DFT results

low-density amorphous structure of InGaZnO₄ at 5.24 grams per cubic centimetre, O atom (bonded to 1 In and 2 Ga; 3.42 Å from the defect) at interstitial H (charge -1; as a hydroxyl; nearest metals Zn at 2.6 Å, In at 2.7 Å, In at 2.7 Å, Ga at 3.0 Å and Ga at 3.3 Å) | HSE06 on r2SCAN geometries (remark: such values missed their lab check; a learned potential made the glass; metals trap two of the electrons, and in HSE06 such forms are almost never as stable as charge +1; includes a lasting rearrangement of the glass) | quadrupole coupling C_Q of ¹⁷O 5.16 MHz
non-crystalline In–Ga–Zn oxide with [In]:[Ga]:[Zn] = 1:1:2, O atom (bonded to 1 Ga and 2 Zn; 3.97 Å from the defect) at interstitial H (charge +1; as a hydroxyl; nearest metals Ga at 2.4 Å, Zn at 2.6 Å, Zn at 2.8 Å, Ga at 2.8 Å and In at 3.0 Å) | DFT (r2SCAN) (remark: such values missed their lab check; a learned potential made the glass) | quadrupole coupling C_Q of ¹⁷O 4.14 MHz | field-gradient asymmetry η 0.44